Crystal, System, Functional, Remark, Result
Au4 cluster adsorbed on clean TiC(100), "lowest-energy structure found, unreacted with the surface", RPBE, the same calculation in r2SCAN+rVV10 missed its lab check, "energy gain per atom on clustering of isolated adatoms (positive if clustering is favorable) 0.54 eV; single-atom removal energy, referenced to an isolated adatom on the surface 0.32 eV; formation energy per atom relative to the bulk metal 0.39 eV; E_b/n relative to isolated gas-phase atoms (positive = bound) 2.07 eV; splitting energy into 2-atom + 2-atom adsorbed clusters 0.38 eV"
cubic aluminum arsenide, substitutional Si on the Al site, DFT (r2SCAN), -, "Q_Bader(Si), q = +1 1.16 e"
trigonal lithium niobate, substitutional B on the Li site, hybrid DFT (HSE06), the host's gap is unsure, (+2/+1) level relative to the valence band maximum 4.29 eV; (+2/+1) level's depth below the conduction band minimum 0.94 eV
sapphire (alumina), substitutional F on the O site, hybrid DFT (HSE06), this charge state isn't settled, F–Al nearest-neighbour bond length for charge -1 1.74 Å; off-center displacement of F (charge state -1) 1.17 Å
bare Ru(0001), "reaction RuO4 → RuO3* + O* at a full inhibitor layer of 1,2,4-triazole (bound by triazole → C2H3N3*; 3.8 per nm²), less one molecule per cell,, 1.57 nm² cell", optB88-vdW//r2SCAN+rVV10, "not checked against measurements; from a constrained structure, not a true saddle", "apparent activation energy relative to the separated reactants -4.40 eV; increase in TS energy caused by the inhibitor, relative to the uninhibited surface, each at its best site 0.16 eV"
single Ir atom on freestanding monolayer h-BN with a divacancy, where the adatom comes to rest, r2SCAN+rVV10, -, Bader charge of Ir 0.20 e; m_Hirshfeld(Ir) 0.64 Bohr magnetons; total magnetization 1 Bohr magnetons; shortest iridium–nitrogen distance 1.97 Å; shortest iridium–boron distance 2.09 Å
(-111)-oriented monoclinic HfO2 after surface hydroxylation (2.3 × 10¹⁴ terminal and 2.3 × 10¹⁴ bridging OH groups/cm²), "C atom (bonded to 2 H, C and Zn) of intact adsorbed ZnEt2, surface coverage 0.76 nm⁻²", r2SCAN+rVV10, -, distance from C to its nearest bonded H neighbour 1.10 Å; longest C–H bond length 1.11 Å; interatomic distance between bonded C atoms 1.53 Å; C–Zn bond length 1.99 Å; Δz above the uppermost heavy atom of the adsorbate-free surface 1.1 Å
gaseous WBr2⁻, "sextet, anion of: tungsten dibromide", ωB97X-D3(BJ), a ground state's spin is unsure, vibrational zero-point energy 0.030 eV
gas-phase reaction Al(OtBu)3 → Al(OH)(OtBu)2 + Me2C=CH2, -, transition-state theory on ωB97M(2)//PBE0-D3(BJ), not checked against measurements, decadic logarithm of k∞ in s⁻¹ at a temperature of 200 °C -13.8; decadic logarithm of k∞ in s⁻¹ at a temperature of 300 °C -8.9; decadic logarithm of k∞ in s⁻¹ at a temperature of 400 °C -5.4
Ta(cyclo[CCHCHCHCH])(CO)4 adsorbed on Si-terminated TaSi2(10-12), -, optB88-vdW//rev-vdW-DF2, the same calculation in rev-vdW-DF2 missed its lab check; the surface itself rearranges, "ΔE_f [Ta(s), CH4(g), H2O(g), H2(g) reference] 11.17 eV"
"shorted SrRuO3(001)/BaTiO3(001)/SrRuO3(001) MFM stack (tetragonal P4mm ferroelectric, RuO2 electrode termination)", "monodomain ferroelectric of 13 cation planes with BaO terminations, cubic-perovskite-type SrRuO3 epitaxially strained to it, atomically sharp interfaces", RPBE on r2SCAN+rVV10 geometries, the same calculation in HSE06 missed its lab check; sensitive to spin; a band edge may be pinned at the Fermi level, Schottky barrier for electrons Φ_Bn (P away from the contact) 0.77 eV; electron SBH at the interface on the head side of the polarization vector 0.25 eV; Φ_p (P pointing away from the interface) 1.11 eV; p-type SBH (polarization into the interface) 1.63 eV
wurtzite gallium nitride, "substitutional Si on the N site, charge 0, spin 1/2, about C1 symmetry, nucleus: Ga with 4 N at 1.92 to 1.95 Å, 5.0 Å from the atom with the most spin", DD-PBE0 on HSE06 geometries, the isotropic part lacks core polarization, isotropic hyperfine parameter a(⁶⁹Ga) 18.2 MHz; anisotropic part (A∥ − a_iso)/2 of the ⁶⁹Ga hyperfine interaction 3.32 MHz